First-principles data

Crystal, Symmetry, Functional, B0 [GPa]
ZnAlAsS, R3m, r2SCAN+rVV10, 77
In3S4, I-43m, DFT (r2SCAN), 54
InSb3O6, R-3, r2SCAN+rVV10, 65
BaPd5, P6/mmm, DFT (r2SCAN), 111
MgHf3Fe8, R3m, DFT (PBEsol), 179
Ca3Ta4O12F2, R-3m, DFT (r2SCAN), 144
Hf5NbN6, C2/m, DFT (r2SCAN), 284
La3Bi2S, P-3m1, DFT (r2SCAN), 59